Simulation summary

scandium trialuminide in Pm-3m, randomly distributed Sc_Al substitutional defects, 12.0 defects per 100 lattice sites, i.e. 16% of the Al sublattice, static lattice, directionally averaged / r2SCAN + Kubo-Greenwood on PBEsol geometries (remark: not checked against measurements) / ρ0 121 μΩ cm / residual resistivity per unit defect concentration 10 μΩ cm per % of sites